bare GaAs(110) surface, C atom (bonded to 3 H and Pt; C-Pt 2.06 Å; one of 2 alike) of intact adsorbed Pt(MeCp)Me3, coverage 0.74 per nm² by r2SCAN ΔSCF on r2SCAN+rVV10 geometries (remark: not checked against measurements; partly dissociated, with a bond stretched by over 18%) -> initial-state part of the C 1s shift (relative to C bonded to 3 H and Pt in gaseous Pt(MeCp)Me3) 0.71 eV